Hf$_4$NiSi (space group P4/mcc) by PET-OMat-S (machine-learned potential) -> enthalpy of formation -0.51 eV atom⁻¹